Computed values

cubic In2O3, Co substitutional on In (CoIn), charge 0, spin 2, on the In site with 6 O at a mean 2.18 Å, about S6 symmetry, nucleus: Co with 6 O at 2.06 to 2.08 Å, part of the defect and with the most spin by r2SCAN on HSE06 geometries → N↑ − N↓ in the atom's Voronoi cell 3.104 electrons